Computed values

DFT-r2SCAN predicts that CaPd4P2 in Cmmm has an EFG V_zz (Ca) of -1.91 ×10²¹ V/m², a calcium electric field gradient (EFG) asymmetry parameter of 0.33, an absolute value of eQV_zz/h at the calcium nucleus of 1.89 MHz, a highest ν_NQR(Ca) of 0.399 MHz, an EFG V_zz (P) of 5.04 ×10²¹ V/m² and a phosphorus electric field gradient (EFG) asymmetry parameter of 0.01. DFT-HSE06 predicts that RbInH2 in #62 has a calculated E_g^dir of 2.00 eV and a calculated band-gap energy (incl. SOC) of 2.00 eV. r2SCAN shifted to the HSE06 gap gives Rb2(AsF6)Br in #12 a 589 nm index of refraction with vibration direction nearly normal to (001) of 1.49, an index of refraction for b-polarized light (589 nm) of 1.50 and a refractive index at 589 nm in a direction 3° from the a axis of 1.50. DFT-r2SCAN predicts that CaYAu6 in #12 has an optical reflectivity R at 450 nm of 45 %, an optical reflectivity R at 550 nm of 62 %, an optical reflectivity R at 633 nm of 76 % and an optical reflectivity R at 650 nm of 78 %.